Calculated properties

| crystal | symmetry | method | elastic-constant Debye temperature TD [K] |
|---|---|---|---|
| Rh4Ni | Immm | DFT-HSE06 | 468.3 |
| In2SnTe2S3 | P1 | DFT-PBEsol | 130.3 |